At the r2SCAN+rVV10 level, an aluminum substitutional on zinc (AlZn) (site 1 of 2) in Mg3CdZn2O6 [Pmm2] (site fraction 1/8) shows a computed widest gap near the Fermi level of 1.628 eV and a computed gap between filled and empty levels of 0.000 eV. At the HSE06+D3(BJ) level, an iodine substitutional on bromine (IBr) (site 2 of 2) in Te2Br [Pnma] (site fraction 1/16) shows a computed widest gap near the Fermi level of 0.674 eV and a computed gap between filled and empty levels of 0.674 eV. Experiment gives undoped Te2Br (phase not stated) a band gap of 0.6 eV (single crystal, electrical conductivity vs temperature). According to HSE06+D3, an atomically thin sheet of BiTe2Br4 [P-1] (2-layer stack) has a computed smallest direct gap of 1.643 eV. According to PET-MAD-S 1.6 (machine-learned potential), a lead substitutional on tin (PbSn) (site 2 of 2) in CuSn2Sb3 [Cc] (site fraction 1/12) has a substitution energy of 0.24 eV. According to r2SCAN+SOC, Cs2KRhCl6 [Fm-3m] (remark: doubtful: it includes the strain energy of another functional's geometry) has a formation energy of -1.76 eV/atom. At the DFT-r2SCAN level, a neutral oxygen vacancy defect (VO) (site 1 of 7) in Ba2Zr6O13 [C2/m] (simulation box of 42 atoms) shows a mean outward shift of the defect site's first shell of neighbours of 0.092 Å and a largest shift of a host atom of 0.534 Å. At the DFT (LDA) level, neutral antisite indium on the magnesium sublattice (InMg) in spinel MgIn2Se4 (28-atom host supercell, chemical potentials taken from the elemental phases) (remark: doubtful: it includes the strain energy of another functional's geometry) shows a formation energy of 1.48 eV. According to PET-OMat-S (machine-learned potential), Ti3Pt3Ge2Si [P-62m] has a bulk modulus of 171 GPa.